At the LDA level, Sr3V2O8 (R-3m) shows a calculated smallest direct gap of 3.848 eV. Experimentally, it has an optical gap of 3.85 eV (rhombohedral, fundamental absorption boundary, optical absorption). According to HSE06, In3Ga2P4As (I-4m2) has a calculated smallest direct gap of 1.426 eV. At the HSE06 level, beta-TiAl2O5 (Cmcm) (+2% strain applied along the [001] axis) shows a calculated smallest direct gap of 5.009 eV. At the TPSS level, Ca5P8 (C2/m) (+1% isotropic strain within the (001) plane) shows a calculated smallest direct gap of 1.300 eV.